r2SCAN on r2SCAN+rVV10 geometries run on bare (110)-oriented tungsten surface, surface W atom (bonded to H and 10 W; level with the adsorbate-free surface's top heavy atom; one of 3 alike) beside adsorbed atomic H, coverage 0.88 per nm² finished: Bader charge of W (ground state) = 0.08 e, Bader charge of W (with the core hole, counting its charge) = -0.49 e, range of the initial-state W 4f7/2 shifts over the like atoms (highest less lowest) = 0.07 eV